- adsorbed SnH<sub>4</sub> on bare Cu(111), coverage 1.14 per nm², reacted: split into SnH2 (on Cu) and 2 × H (on Cu), 2 Sn-H bonds opened: rev-vdW-DF2 (remark: the same calculation in r2SCAN+rVV10 missed its lab check) reaction energy for chemisorption from the gas, with reaction at the surface (negative = exothermic) -1.52 eV
- atomic F adsorbed on 4H-SiC(0001), with one H on each top Si atom, coverage 1.02 per nm², reacted: on 1 Si, H came loose from the slab, and in the surface 1 Si-H bond opened: rev-vdW-DF2//r²SCAN+rVV10 (remark: not checked against measurements; other products may be lower) reaction energy for chemisorption from the gas, with reaction at the surface (negative = exothermic) -2.82 eV
- hexafluoroacetylacetone (enol) adsorbed on Si(111), with one H on each top Si atom, coverage 0.87 per nm², reacted: C5H3O2F6 (with H from the surface, on Si): ωB97M-V//r²SCAN+rVV10 (remark: not checked against measurements; other products may be lower) reaction energy for chemisorption from the gas, with reaction at the surface (negative = exothermic) -1.86 eV
- B<sub>2</sub>H<sub>6</sub> on clean AlN(10-10), coverage 1.08 per nm², reacted: 1 of its B on 1 N, 1 of its B on 1 Al, rearranged, and in the adsorbate 1 B-H bond opened: ωB97M-V//r²SCAN+rVV10 (remark: not checked against measurements; other products may be lower) reaction energy for chemisorption from the gas, with reaction at the surface (negative = exothermic) -2.53 eV